Simulation summary

## amorphous ZrO2 film on amorphous Al2O3, Zr atom (bonded to 6 O at 2.02 to 2.38 Å; 2.4 Å from the defect's centre; 4.9 Å into the amorphous ZrO2 from the interface) at an O vacancy (charge 0; 3.1 Å into the amorphous ZrO2 from the interface) in a stack
HSE06 results
remark: one small model of the interface; includes a wider rearrangement of the stack
zirconium partial atomic charge (IAO scheme, ground state): 1.60 e

## amorphous ZrO2 on amorphous SiO2, Zr atom (bonded to 6 O at 1.97 to 2.82 Å; 5.2 Å into the amorphous ZrO2 from the interface) in a stack
HSE06 results
remark: one small model of the interface
zirconium partial atomic charge (IAO scheme, ground state): 1.54 e

## orthorhombic Hf0.5Zr0.5O2(100) on amorphous SiO2, Zr atom (bonded to 7 O at 2.09 to 2.32 Å; 3.8 Å from the defect's centre; 3.6 Å into the orthorhombic Hf0.5Zr0.5O2 from the interface) at interstitial H (charge +1; 2.2 Å into the orthorhombic Hf0.5Zr0.5O2 from the interface) in a stack
HSE06 results
remark: one small model of the interface; the alloy is an ordered stand-in
zirconium partial atomic charge (IAO scheme, ground state): 1.64 e